Calculated properties

FePtAl2 (P4/mmm) by SevenNet-0 (machine-learned potential) => lowest ω_opt(Γ) (< 0 if imaginary) 104.7 cm^-1
NaLi2CrF6 (R-3), on the lattice of NaLi2MoF6 by DSH => net magnetic moment μ 0.30 μB/atom
CaZn5O6 (P3m1) by MACE-MPA-0 (machine-learned potential) => C44 3.42 GPa, Hill-averaged Poisson ratio 0.433
FeCo15Ni4 (P4/mmm) by MS-B86bl (remark: doubtful: it includes the strain energy of another functional's geometry) => enthalpy of formation -0.03 eV/atom
HfZr2VN4 (Cm), -0.75% uniaxial strain along [100] by DFT-PBEsol => net magnetic moment μ 0.00 μB/atom
CrNiSn (F-43m) by PBEsol+SOC (remark: not the ground state) => net magnetic moment μ 0.71 μB/atom
ZrTiN2 (C2/m) by DFT-r2SCAN => mass density 6.431 g/cm^3, mean nearest-neighbour distance 2.185 angstrom
CsRbPdGe2 (P-6m2) by PET-OMat-S (machine-learned potential) => Hill-averaged shear modulus GH 5.92 GPa, Young's modulus (Voigt–Reuss–Hill average) 15.83 GPa, Hill-averaged Poisson ratio 0.337